Formula  Space group  System  Method  Remark  γ_surf [J/m^2]
double perovskite La2LiSbO6  -  (011) slab  r2SCAN  perhaps lowered by a distortion  1.16
D019 Al3Y  P6_3/mmc  (30-31) slab  r2SCAN  -  1.29
wurtzite-derived TiZnN2  -  (110) slab  r2SCAN  may be polar  1.82
RbGeIO6  P312  (0001) surface  r2SCAN  may be polar  1.09
Ru4Cu3O12  Im-3  (100) slab  r2SCAN  -  1.41
Ru2LiSi  Fm-3m  (311) slab  r2SCAN  -  1.94
Zn2Cu6Ge  Cmcm  (010) slab  r2SCAN  -  1.05
Si2TeS  Pm  (001) slab  r²SCAN+rVV10  -  0.26